{"formula": "WC", "sg": "P-6m2", "case": "free-standing 1.86 nm diameter [2-1-10] nanowire, 76 atoms per repeat, as W38C38", "xc": "PBEsol on rescaled r²SCAN geometries", "remark": "not checked against measurements", "per-atom excess energy E_exc vs. bulk (0 K) [eV atom⁻¹]": 0.633, "effective surface energy γ_eff at 0 K (excess energy per nominal area) [J/m²]": 4.56}
{"formula": "ScAl", "sg": "#221", "case": "substrate-free layer, 4.06 nm thick, parallel to the (110) plane, number of atomic layers N = 17", "xc": "PBEsol on rescaled r²SCAN geometries", "remark": "not checked against measurements", "per-atom excess energy E_exc vs. bulk (0 K) [eV atom⁻¹]": 0.084, "effective surface energy γ_eff at 0 K (excess energy per nominal area) [J/m²]": 1.44}
{"formula": "W2N", "sg": "I41/amd", "case": "free-standing 0.57 nm diameter [100] nanowire, 9 atoms per repeat, as W6N3", "xc": "r²SCAN", "remark": "not checked against measurements; partly reconstructed from the ideal cut; magnetic here, unlike the bulk, perhaps spuriously", "per-atom excess energy E_exc vs. bulk (0 K) [eV atom⁻¹]": 1.308, "effective surface energy γ_eff at 0 K (excess energy per nominal area) [J/m²]": 2.46}
{"formula": "Al2Sc", "sg": "#227", "case": "substrate-free layer, 0.69 nm thick, parallel to the (100) plane, 7 atomic planes thick, aluminum outermost on each side", "xc": "r²SCAN", "remark": "not checked against measurements; the relaxation wasn't fully converged; magnetic here, unlike the bulk, perhaps spuriously", "energy per atom relative to the bulk crystal at 0 K (excess atoms referenced to Al metal) [eV atom⁻¹]": 0.456, "nominal-area surface energy γ (0 K, excess atoms at the chemical potential of bulk Al metal) [J/m²]": 1.41}
{"formula": "HfN", "sg": "Fm-3m", "case": "free-standing 1.28 nm diameter [110] nanowire, 36 atoms per repeat, as Hf18N18", "xc": "PBEsol on rescaled r²SCAN geometries", "remark": "not checked against measurements", "per-atom excess energy E_exc vs. bulk (0 K) [eV atom⁻¹]": 0.599, "effective surface energy γ_eff at 0 K (excess energy per nominal area) [J/m²]": 2.71}
{"formula": "IrSi", "sg": "#62", "case": "free-standing wire, 1.05 nm across and running along [010],, 20-atom Ir10Si10 repeat unit", "xc": "PBEsol on rescaled r²SCAN geometries", "remark": "not checked against measurements", "per-atom excess energy E_exc vs. bulk (0 K) [eV atom⁻¹]": 0.913, "effective surface energy γ_eff at 0 K (excess energy per nominal area) [J/m²]": 2.73}
{"formula": "Mo2N", "sg": "#141", "case": "free-standing wire, 0.48 nm across and running along [110],, 9-atom Mo6N3 repeat unit", "xc": "r²SCAN", "remark": "not checked against measurements; partly reconstructed from the ideal cut; magnetic here, unlike the bulk, perhaps spuriously", "per-atom excess energy E_exc vs. bulk (0 K) [eV atom⁻¹]": 1.539, "effective surface energy γ_eff at 0 K (excess energy per nominal area) [J/m²]": 2.46}
{"formula": "Ni", "sg": "Fm-3m", "case": "free-standing 0.4 nm thick (111) film, 2 atomic layers", "xc": "RPBE on rescaled PBEsol geometries", "remark": "not checked against measurements", "per-atom excess energy E_exc vs. bulk (0 K) [eV atom⁻¹]": 0.567, "effective surface energy γ_eff at 0 K (excess energy per nominal area) [J/m²]": 1.66}